First-principles data

Q: What does rev-vdW-DF2 give for Rh(cyclo[CCHCHCHCH])(cod) adsorbed on Rh(100) (cod: 1,5-cyclooctadiene) (remark: an adsorbate's ring lies on the surface, and has nearly left its metal)?
A: The nearest-neighbour distance from adsorbate Rh to surface Rh is 2.62 Å, the d_min(C–Rh), adsorbate C to surface Rh is 2.04 Å, the d_min(H–Rh), adsorbate H to surface Rh is 1.94 Å, the length of the longest Rh-C bond within the adsorbed species is 2.33 Å, the longest C–C bond in the adsorbed species is 1.54 Å and the internal C-H bond length of the adsorbate is 1.17 Å.

Task: estimate the r2SCAN result for the Ge_Si–S_O pair in alpha-quartz SiO2 (P3221, trigonal) (lowest formation energy configuration for each q) (remark: not checked against measurements).
Answer: lowest principal value of the force dipole tensor at defect charge q = 0 (positive when it dilates the crystal) 2.4 eV, intermediate eigenvalue of the elastic dipole tensor in charge state 0 (positive for lattice expansion) 4.3 eV and largest eigenvalue of the defect force-dipole tensor at charge 0 (positive when the defect expands the lattice) 10.6 eV

Q: What does rev-vdW-DF2 give for the reaction Cu(hfac)(vtms)* → Cu(hfac)* + vtms* on Al/Cu-terminated θ-CuAl2(101) (hfac: hexafluoroacetylacetonate, vtms: vinyltrimethylsilane, SiC5H12)?
A: The copper-carbon distance in the activated complex (bond being broken) is 2.54 Å, the magnitude of the imaginary vibrational wavenumber at the saddle point, slab kept rigid is 41 cm-1, the Q_ads^TS (Bader, net) is -1.81 e and the ZPE difference between transition state and initial state is -0.01 eV.

Q: What does PBEsol on HSE06 geometries give for the Nb_Hf–O_i pair in monoclinic HfO2 (P21/c, monoclinic) (charge -2, spin 1/2, about C1 symmetry, nucleus: Nb with 8 O at 2.03 to 2.37 Å, part of the defect and with the most spin) (remark: transition-metal guests' couplings missed their lab check; much of the isotropic part may be the PAW potential's error; the PAW potential put a test molecule's isotropic part far off; the orbital term is left out, and may be large)?
A: The ⁹³Nb isotropic hyperfine coupling constant is -143 MHz.